Computed values

SiC, arsenic–vacancy pair moving on the silicon sublattice, 4H, 2- charge state, unpaired electrons: 1 / DFT-HSE06 (remark: this method missed its lab check) / ΔEm for migration in the (0 0 1) plane: 3.01 eV
GeO2, chlorine diffusing interstitially, α-quartz, 1- charge state / RPA+ on r2SCAN's orbitals (remark: this method missed its lab check) / energy barrier to migration along [0 0 1]: 0.16 eV
cubic C [#227], bromine diffusing interstitially, diamond-cubic, 1- charge state / DFT-r2SCAN (remark: r2SCAN's barrier changed by +0.36 eV from the smaller supercell to the larger, so it may not be converged in the cell's size) / barrier to long-range migration in three dimensions: 5.88 eV
Ge [Fd-3m], Cr migration by the interstitial mechanism, diamond-cubic, charge +1, unpaired electrons: 5 / DFT-HSE06 / barrier to long-range migration in three dimensions: 0.46 eV
WSe2 [P63/mmc], Cl migration by the interstitial mechanism, bulk 2H, charge -1 / DFT-r2SCAN (remark: r2SCAN's barrier changed by -0.29 eV from the smaller supercell to the larger, so it may not be converged in the cell's size) / ΔEm for migration in the (0 0 1) plane: 1.62 eV
BaS, sulfur vacancy migration, rock-salt, 2+ charge state / RPA+ on HSE06's orbitals (remark: not checked against measurements) / migration energy for a nearest-neighbour jump of 4.54 Å: 1.64 eV
tetragonal TiO2 [#141], carbon–vacancy pair moving on the oxygen sublattice, anatase, neutral charge state / DFT-r2SCAN / migration energy (Em) parallel to [0 1 0]: 1.99 eV / maximum E_saddle among steps that move the dopant: 1.11 eV / activation barrier for 3D migration (upper bound): 2.06 eV
WS2 [P63/mmc], Si migration by the interstitial mechanism, bulk 2H, charge +2 / DFT-HSE06 (remark: r2SCAN's barrier changed by -0.11 eV from the smaller supercell to the larger, so it may not be converged in the cell's size) / ΔEm for migration in the (0 0 1) plane: 1.30 eV
rhombohedral LaAlO3 [#167], gallium diffusing interstitially, rhombohedral, 1+ charge state / DFT-HSE06 / barrier to long-range migration in three dimensions: 0.81 eV
cubic CaF2 [#225], zirconium diffusing interstitially, fluorite-type, 2+ charge state, unpaired electrons: 2 / DFT-r2SCAN (remark: r2SCAN's barrier changed by -0.58 eV from the smaller supercell to the larger, so it may not be converged in the cell's size; The lowest form's or the saddle's largest moves, in the smaller cell and then in HSE06, add up to over 0.8 Å, so HSE06's value is less sure) / barrier to long-range migration in three dimensions: 3.32 eV
ZrO2, nitrogen diffusing interstitially, tetragonal, 3+ charge state / DFT-HSE06 (remark: The lowest form's or the saddle's largest moves, in the smaller cell and then in HSE06, add up to over 0.8 Å, so HSE06's value is less sure; In earlier runs, with structures that HSE06 relaxed itself, its barrier was 1.01 eV, so r2SCAN's may not suit this or the later methods; this method missed its lab check) / E_mig for diffusion in three dimensions: 1.16 eV
Si2N2O, nickel diffusing interstitially, orthorhombic, 1+ charge state, unpaired electrons: 1 / DFT-HSE06 (remark: this method missed its lab check) / energy barrier to migration along [0 0 1]: 0.14 eV
GaN, tungsten diffusing interstitially, 2+ charge state, unpaired electrons: 2 / RPA+ on HSE06's orbitals (remark: this method missed its lab check) / ΔEm for migration in the (0 0 1) plane: 1.10 eV
rutile MoO2 [P42/mnm], O migration by the vacancy mechanism, path: the easiest / r2SCAN+U on a learned potential's paths / migration energy ΔEm: 1.16 eV
MoS2, fluorine diffusing interstitially, bulk 2H, 1- charge state / DFT-r2SCAN (remark: r2SCAN's barrier changed by -0.11 eV from the smaller supercell to the larger, so it may not be converged in the cell's size; this method missed its lab check) / ΔEm for migration in the (0 0 1) plane: 1.12 eV
Si3N4, iron diffusing interstitially, β-phase, neutral charge state, unpaired electrons: 2 / RPA+ on HSE06's orbitals (remark: this method missed its lab check) / energy barrier to migration along [0 0 1]: 0.47 eV
In2O3, O migration by the vacancy mechanism, bixbyite, charge +2 / RPA+ on HSE06's orbitals (remark: not checked against measurements) / Em (third-shortest jump, 2.96 Å): 0.52 eV
BAs, Zn migration by the interstitial mechanism, zinc-blende, charge +2 / RPA+ on r2SCAN's orbitals (remark: this method missed its lab check) / E_mig for diffusion in three dimensions: 1.43 eV
Si, tungsten diffusing interstitially, 1+ charge state, unpaired electrons: 1 / DFT-r2SCAN (remark: If the spin changes on the way, to 3 unpaired electrons, the barrier in r2SCAN could be as low as 2.05 eV; If the spin changes on the way, to 3 unpaired electrons, the barrier in HSE06 could be as low as 1.92 eV) / E_mig for diffusion in three dimensions: 2.16 eV
tetragonal HfSiO4 [#141], arsenic diffusing interstitially, zircon-type, 1- charge state / DFT-r2SCAN / migration energy (Em) parallel to [0 0 1]: 0.70 eV / activation barrier for 3D migration (upper bound): 1.30 eV
beta-FeB, boron vacancy migration, path: the easiest / r2SCAN on a learned potential's paths / migration energy ΔEm: 0.73 eV
rhombohedral YOF [#166], potassium diffusing interstitially, rhombohedral, 1+ charge state / DFT-r2SCAN / ΔEm for migration in the (0 0 1) plane: 2.49 eV / activation barrier for 3D migration (upper bound): 3.59 eV
cubic ZnS [#216], nickel–vacancy pair moving on the zinc sublattice, zinc-blende, 2- charge state, unpaired electrons: 2 / DFT-HSE06 / barrier to long-range migration in three dimensions: 1.20 eV / maximum E_saddle among steps that move the dopant: 0.86 eV
Al2O3, Ge migration by the interstitial mechanism, corundum, charge 0 / RPA+ on r2SCAN's orbitals (remark: this method missed its lab check) / ΔEm for migration in the (0 0 1) plane: 2.05 eV